Fe2CoNi [P4/mmm], (110) surface, 5.1 Å film; vdW-DF-C09; total magnetic moment per atom 1.85 Bohr magnetons per atom
Fe2AlB2 MAB phase, (100) surface plane, film thickness 5.8 Å; PBEsol; total magnetic moment per atom 0.48 Bohr magnetons per atom
Fe3NiB2 [Fmm2], (110) surface plane, film thickness 5.3 Å; PBE; total magnetic moment per atom 1.08 Bohr magnetons per atom
orthorhombic chromium vanadate, (110) surface plane, film thickness 13.8 Å; PBE; total magnetic moment per atom 0.50 Bohr magnetons per atom
diiron nitride [Pbcn], (001) surface plane, film thickness 4.7 Å; PBE; total magnetic moment per atom 1.17 Bohr magnetons per atom
TiVO4 [I-4m2], (100) surface plane, film thickness 3.7 Å; PBEsol; total magnetic moment per atom 0.10 Bohr magnetons per atom
half-Heusler NiMnSb [F-43m]; PBE; total magnetic moment per atom 1.33 Bohr magnetons per atom; vs experiment: saturation moment per atom = 1.33 μB (C1_b half-Heusler)
B27 iron monoboride, (001) surface plane, film thickness 4.0 Å; PBEsol; total magnetic moment per atom 1.00 Bohr magnetons per atom